Task: estimate the LDA on r²SCAN+rVV10 geometries result for an isolated slab with 5 metal-atom layers built from bulk P42/nmc Hf<sub>0.5</sub>Zr<sub>0.5</sub>O<sub>2</sub> in the (100) orientation (indices in the a, b, c = 3.6, 3.6, 5.2 Å setting, Hf/Zr alternating plane by plane, adsorbate-free) (remark: not checked against measurements; it may have no barrier to the lower form; only metastable).
Answer: surface energy (mean of both faces) 1.78 J/m2, energy with respect to the bulk monoclinic (P21/c) phase 907.0 meV per cation and absolute electrostatic potential energy difference between the vacuum regions on either side of the slab 0.00 eV

Q: What does LDA on r²SCAN+rVV10 geometries give for an isolated slab with 6 metal-atom layers built from bulk P42/nmc HfO<sub>2</sub> in the (110) orientation (orientation given for a 3.6 × 3.6 × 5.2 Å bulk cell, each surface carrying 1 adsorbed NH<sub>3</sub> per 26 Å²) (remark: not checked against measurements; it may have no barrier to the lower form; only metastable)?
A: The surface energy (mean of both faces, relative to the crystal and free NH3 at 0 K) is 1.12 J/m2 and the ΔE vs. bulk m-phase (P21/c) and free NH<sub>3</sub> at 0 K is 416.7 meV per cation.